Computed values

[PBEsol] Sn6SiGe (space group P-4m2), 1 + 1 superlattice: volume = 31.2 Å^3/atom
[r2SCAN] Co1 Pd3 S1 Se1 Te2 (space group P3m1), (1,1) superlattice: volume = 18.7 Å^3/atom
[PBE] W (space group Im-3m): theoretical electronic band gap = 0.00 eV [measured: band gap = 0 eV (a metal, no gap)]
[CHGNet 0.3.0 (machine-learned potential)] Ni3Ga (space group Pm-3m): volume = 11.4 Å^3/atom